formula, space group, system, theory, enthalpy of formation [eV atom⁻¹], measured
VRh, "Cmmm, orthorhombic", -, r2SCAN, -0.45, -
Li2Ca6Tl, Fmmm, -, r2SCAN, -0.14, -
ErNi2B, Pnma, -, r2SCAN, -0.43, -
ordered CdTe0.2S0.8, "I-4, tetragonal", -, HSE06, -0.72, -
AgAlSi3O8, "P-1, triclinic", -, r2SCAN, -2.75, -
LiAcS2, "P2_1/c, monoclinic", -, r2SCAN+rVV10, -2.17, -
CaAs2O6, "P-31m, trigonal", -, optB86b-vdW, -1.92, -
Ge2SeS, P21/m, -, r2SCAN, -0.22, -
K2Na2OBr2, "I4/mmm, tetragonal", -, r2SCAN+rVV10, -1.69, -
Ca3Fe3N5, P1, -, r2SCAN, -0.66, -
Sr2InGe, "P2_1/m, monoclinic", -, r2SCAN, -0.64, -
La4Si3, "I-43d, cubic", -, PBEsol, -0.65, -
SrBe2N2, "I4/mcm, tetragonal", -, r2SCAN, -1.22, -
Ruddlesden–Popper Ba3Zr2O7, -, -, r2SCAN+rVV10, -3.54, -
BaZn11, "I4_1/amd, tetragonal", -, r2SCAN, -0.19, -
SmCrB4, "Pbam, orthorhombic", non-spin-polarized, r2SCAN+rVV10, -0.61, -
CsNb12S16, "P-3, trigonal", non-spin-polarized, r2SCAN, -1.35, -
Ti3Si, "Cmcm, orthorhombic", -, r2SCAN, -0.48, -
Ca(N3)2 (calcium azide), "Fddd, orthorhombic", -, HSE06, -0.06, "formation enthalpy = 3.5 kcal/mol, or 0.0217 eV/atom (298 K)"
Ba2ThS6, "P4_2/nmc, tetragonal", -, r2SCAN, -1.93, -
CaZn3, Cmcm, -, r2SCAN, -0.27, -
ordered ZnSe0.75S0.25, "I-42m, tetragonal", -, r2SCAN, -0.88, -
RaPtSi3, "I4mm, tetragonal", -, r2SCAN, -0.51, -
Ga(NO2)(NO3)4, "C2, monoclinic", -, r2SCAN+rVV10, -0.46, -